[AMSET without the carriers' screening of phonons (r²SCAN's bands fitted to HSE06's, with spin-orbit coupling)] chalcopyrite InGaAs2, temperature: 300, bands: hse06, carriers: holes, doping: 19: rate at which polar phonons scatter holes in the pure crystal at 300 K = 14.7 per ps, Seebeck coefficient with 10¹⁹ holes per cm³ at 300 K by AMSET = 246 μV/K